Calculations on Si-site Cu (CuSi) in Si₂CN₄ (space group Aea2) with HSE (remark: this method missed its lab check) yield a max. stable charge state q of 2 e.
Calculations on S-site Cl (ClS) in galena (PbS) (space group Fm-3m) with HSE (remark: a further charge may be stable; this method missed its lab check) yield a max. stable charge state q of 1 e and a minimum stable charge state of 0.00 e.
With HSE, we obtain for Al-site Nb (NbAl) in luzonite Ga₃AlAs₄ (space group P-43m) (an ordered alloy) a max. stable charge state q of 1 e and a minimum stable charge state of 0.00 e.
With DD-RSH-CAM, we obtain for Al-site W (WAl) in Al₈SbAs₇ (space group F-43m) (an ordered alloy, on the 16e site with 3 As + 1 Sb neighbours at a mean 2.49 Å) a max. stable charge state q of 1 e.
With r2SCAN with HSE06 band edges, we obtain for interstitial O in InAl3As4 (space group P-43m) (an ordered alloy) (remark: a lower state may be missing) a max. stable charge state q of 0.00 e and a minimum stable charge state of -2 e.
Calculations on Zn-site Er (ErZn) in MgZnSe₂ (space group P-4m2) (an ordered alloy) with r2SCAN+rVV10 with HSE06 band edges (remark: this method missed its lab check) yield a max. stable charge state q of 1 e and a minimum stable charge state of 0.00 e.
With DD-RSH-CAM, we obtain for As-site O (OAs) in Al₂SbAs (space group P-4m2) (an ordered alloy) (remark: this method missed its lab check) a max. stable charge state q of 1 e and a minimum stable charge state of -1 e.
With DD-RSH-CAM, we obtain for Ag in an interstitial position (Agᵢ) in InAlP₂ (space group P-4m2) (remark: a lower state may be missing; a charge may not be stable; a further charge may be stable; this method missed its lab check) a max. stable charge state q of 1 e and a minimum stable charge state of -1 e.
With DD-RSH-CAM, we obtain for Si-site vanadium in zincblende GeSi (remark: this method missed its lab check) a max. stable charge state q of 0.00 e and a minimum stable charge state of -1 e.
Calculations on Zn on Al's site in Al4Sb3As (space group P-43m) (an ordered alloy) with DD-RSH-CAM (remark: this method missed its lab check) yield a max. stable charge state q of 0.00 e and a minimum stable charge state of -1 e.
Calculations on B-site Cd (CdB) in Al₇BN₈ (space group Cm) (an ordered alloy) with DD-RSH-CAM (remark: a charge may not be stable; a further charge may be stable; this method missed its lab check) yield a max. stable charge state q of 1 e.
Calculations on interstitial Mo in rhombohedral Bi2Te3 (space group R-3m) with r2SCAN+rVV10 with HSE06 band edges (remark: a lower state may be missing; a further charge may be stable; this method missed its lab check) yield a max. stable charge state q of 3 e and a minimum stable charge state of 0.00 e.